DFT results

r2SCAN run on RhAlCdS4 (P4122, tetragonal) finished: n(Cd 4d) per atom summed over filled states = 10, mean energy of the filled cadmium 4d states measured from the valence band edge = -7.98 eV, n(Al 3p) per atom summed over filled states = 1.7, n(Rh 4d) per atom summed over filled states = 7.8, mean energy of the filled rhodium 4d states measured from the valence band edge = -2.07 eV, n(S 3p) per atom summed over filled states = 4.7
r2SCAN run on Ga4Hf3 (Cmcm, orthorhombic) finished: n(Hf 5d) per atom summed over filled states = 3.0, EF-referenced center of mass of the occupied Hf 5d partial DOS = -1.91 eV, n(Ga 4s) per atom summed over filled states = 0.9, EF-referenced center of mass of the occupied Ga 4s partial DOS = -7.20 eV, n(Ga 4p) per atom summed over filled states = 2.4, EF-referenced center of mass of the occupied Ga 4p partial DOS = -3.32 eV
r2SCAN run on SnZnY2Ge (Pmmn, orthorhombic) finished: n(Y 4d) per atom summed over filled states = 2.0, EF-referenced center of mass of the occupied Y 4d partial DOS = -2.21 eV, n(Zn 3d) per atom summed over filled states = 9.9, EF-referenced center of mass of the occupied Zn 3d partial DOS = -7.68 eV, n(Sn 5s) per atom summed over filled states = 1.5, EF-referenced center of mass of the occupied Sn 5s partial DOS = -7.55 eV
r2SCAN run on Ca4Al6WO16 (I-4) finished: n(Al 3p) per atom summed over filled states = 0.7, mean energy of the filled aluminum 3p states measured from the valence band edge = -2.66 eV, n(W 5d) per atom summed over filled states = 3.2, mean energy of the filled tungsten 5d states measured from the valence band edge = -3.86 eV, n(O 2p) per atom summed over filled states = 5.2, mean energy of the filled oxygen 2p states measured from the valence band edge = -1.85 eV